First-principles data

ωB97M-V//ωB97X-D3(BJ) predicts that the gas-phase dissociative electron attachment e⁻ + Ta(NtBu)(NH2)2 → Ta(NtBu)(NH2) + NH2⁻ (remark: not checked against measurements) has a thermodynamic energy threshold E_thr at 0 K of 3.86 eV.
ωB97M-V//ωB97X-D3(BJ) predicts that the electron-induced dipolar dissociation of gaseous IrOF into F⁻ and IrO⁺ (remark: not checked against measurements) has a thermodynamic energy threshold E_thr at 0 K of 11.16 eV.
B2GP-PLYP-D3(BJ)//ωB97X-D3(BJ) gives the gas-phase dissociative ionization e⁻ + HN3 → NNN + H⁺ + 2 e⁻ (parent molecule: hydrazoic acid) (remark: this method's mean absolute error is over its lab check's limit) a thermodynamic energy threshold E_thr at 0 K of 17.41 eV.
PBE0-D3(BJ)//ωB97X-D3(BJ) gives the gas-phase ion-pair formation e⁻ + SbCl2(OEt) → SbCl(OEt)⁺ + Cl⁻ + e⁻ (remark: not checked against measurements) a thermodynamic energy threshold E_thr at 0 K of 7.55 eV.